Calculated properties

- CdInPS in Cm, temperature: 300: Boltzmann equation in PET-MAD, on a structure that the potential relaxed and DFT didn't relative weight of the Wigner coherence term in κ_lat at 300 K (BTE with an ML interatomic potential) 1.20 %, τ_4ph⁻¹/τ_tot⁻¹ for heat-carrying phonons at T = 300 K (machine-learned potential, Boltzmann equation) 19.2 %, thermal-conductivity-weighted median phonon mean free path at 300 K from the BTE with a machine-learning interatomic potential 187.8 nm, lattice thermal conductivity κa at 300 K (Boltzmann transport, ML potential) 10.34 W/(m·K), MLIP-based phonon thermal conductivity in the b direction at 300 K from Boltzmann transport theory 7.88 W/(m·K), κph ∥ c (300 K, BTE, ML potential) 9.71 W/(m·K)
- Co4 Ni3 in R-3m, (10-17) surface: r²SCAN+rVV10 specific surface energy 2.60 J/m²